When an O atom (bonded to 2 Al at 1.68 to 1.74 Å with an angle of 125°; 2.1 Å from the defect's centre; 1.7 Å into the amorphous Al2O3 from the interface) at an O vacancy (charge +2; 0.5 Å into the amorphous Al2O3 from the interface) in a stack of all-amorphous Al$_{2}$O$_{3}$-on-SiO$_{2}$ stack is calculated with PBEsol ΔSCF on HSE06 geometries (remark: atoms' shifts narrowly missed their lab check; one small model of the interface; includes a wider rearrangement of the stack), the O 1s XPS peak shift toward higher binding energy from the average position inside the amorphous Al$_{2}$O$_{3}$ before the defect is introduced is -0.96 eV, the initial-state contribution to the O 1s core-level shift relative to the mean line position inside defect-free amorphous Al$_{2}$O$_{3}$ is -0.85 eV and the final-state contribution to the O 1s core-level shift relative to the mean line inside defect-free amorphous Al$_{2}$O$_{3}$ is -0.11 eV.

When F on O's site next to Sc on Mg's site in MgO (Fm-3m) (charge 0, spin 1, about Cs symmetry, nucleus: O with 6 Mg at 2.10 to 2.14 Å, 3.59 Å from the atom with the most spin, mean of 2 alike) is calculated with r²SCAN on HSE06 geometries (remark: the ground state is unsure), the quadrupolar coupling constant χ of oxygen-17 is 0.30 MHz and the net spin within the atom's Voronoi cell is 0.022 electrons.

We ran transition-state theory on r²SCAN+rVV10 on the reaction Se-Se + H2 → Se-H + H-Se of one molecule with one Se-Se bond in As$_{2}$Se$_{3}$ in non-crystalline form (one 2.36 Å bond taken as representative, with the attacked Se bonded to 1 Se and 1 As and the leaving Se bonded to 1 Se and 1 As at an angle of 108° to the bond) (remark: not checked against measurements; a learned potential made the glass; other bonds change too; no tunnelling or back reaction) and found that its log10 of the pre-exponential factor in s⁻¹ at 900 °C, including the zero-point contribution is 12.0.

We ran LDA on polar orthorhombic (Pca21) ZrO2 with N on 3.12% of the anion sites and compensating vacancies on 1.56% of the O sites ((001) film at -2% biaxial strain, Zr32O61N2 cell, uniform polarization reversal with oxygen crossing the cation planes, through Pbcm) (remark: not checked against measurements) and found that its activation barrier for ferroelectric switching is 131.7 meV per formula unit, its ΔE between final and initial polarization states, E$_{final}$ − E$_{initial}$, with dopants kept on their original sites is 17.8 meV per formula unit and its spontaneous polarization P$_{s}$ (half the switched charge along c) is 66.9 μC/cm2.